First-principles data

r²SCAN predicts that Sn₆SiGe₃ [#6] has an enthalpy of mixing ΔH_mix from the Cm end members Sn₃Ge₂ and Sn₃Si₂ of 1.827 meV/atom.